Q: What does vdW-DF-cx give for Hf substituting for Ti in Ag4TiTe4 (I-42m) (1 in 4) (remark: doubtful: it includes the strain energy of another functional's geometry)?
A: The substitution energy is -0.36 eV.